First-principles data

compound & symmetry & theory & r²SCAN orientation-averaged coefficient of linear thermal expansion at 300 K [ppm/K] & r2SCAN average linear TEC in the range 300–1000 K [ppm/K] & Grüneisen γ (300 K, r²SCAN) & (∂P/∂T)_V at 300 K (r2SCAN) [MPa/K] \\
\hline
Ba1 Po2 Ra1 & R-3m & r2SCAN, quasi-harmonic to first order & 15.2 & 15.4 & 1.43 & 1.21 \\